According to r²SCAN+rVV10 on rescaled rev-vdW-DF2 geometries, substitutional Ni replacing one Si atom at a depth of 0.3 Å beneath the Si-terminated C49-TiSi2(021) surface (axes labelled so that a < c < b) (remark: the same calculation in rev-vdW-DF2 missed its lab check on pure metals; the real surface would probably be partly covered by its own adatoms) has a substitutional formation energy referenced to ferromagnetic solid Ni and to solid Si of 0.37 eV and a segregation energy E_seg with respect to the same type of site at a depth of 5.1 Å (negative if this site is favoured) of 0.15 eV.